Calculations on ordered HfS0.5Se1.5 in C2/m with PET-OMat-S+D3(BJ) (machine-learned potential) yield a B_0 of 39 GPa.
Calculations on Ge3Si3N8 in R3 with GGA-PBE yield a length of lattice vector a of 9.440 Å and a c-axis length of 5.796 Å.
With PBE+D3(BJ), we obtain for B1 In1 P2 in R3m a density of states N(E) averaged over approximately E_F ± 0.4 eV of 0.091 states/eV per atom.
Calculations on Ga5 In1 Te6 in Cm with LDA yield a hole effective mass (harmonic mean over directions) of 0.223 m₀.
With GGA-PBE, we obtain for the (11-20) surface of Ge2Si3C3Sn2 in R3m (5.4 Å film) a ⟨d_NN⟩ of 1.993 Å, a geometric slab thickness excluding atomic radii of 4.741 Å and a shortest interatomic distance of 1.371 Å.
With r²SCAN, we obtain for a 2D form of Cl1 N1 Zr1 an E_vac − E_CBM of 4.46 eV.
With GGA-PBE, we obtain for SnSi2C3 in P3m1 a length of lattice vector a of 3.266 Å and a c-axis length of 8.061 Å.
Calculations on the neutral Li interstitial (Li_i) in ordered MoS0.5Se1.5 in P3m1 (24-atom host supercell, chemical potentials taken from the elemental phases) with r²SCAN (remark: doubtful: it includes the strain energy of another functional's geometry) yield a formation energy E_f of -0.50 eV.
With GGA-PBEsol, we obtain for a neutral vacant Al site (Va_Al) (site 2 of 5) in Al5 Ga1 P6 in Cm (periodic cell with 36 atoms) (remark: doubtful: the moment doesn't fit the electron count, so bands are partly filled on this k-mesh) a total spin moment m_s of the cell of 1.228 μ_B and a largest local magnetic moment (spin contribution) of 0.179 μ_B.
Calculations on HfWN2 in P-6m2 with WC yield a density of states N(E) averaged over approximately E_F ± 0.4 eV of 0.314 states/eV per atom.
Calculations on F4 In1 Ti1 in P-43m with GGA-PBE yield a length of lattice vector a of 5.209 Å, a density of 2.804 g/cm3, a ⟨d_NN⟩ of 1.998 Å and a shortest interatomic distance of 1.870 Å.
With GGA-PBEsol, we obtain for In at the Mn position (In_Mn) in Cd1 Mn1 S2 in R3m (14.3% In-doped) a total spin moment m_s of the cell of 29.07 μ_B and a largest local magnetic moment (spin contribution) of 4.108 μ_B.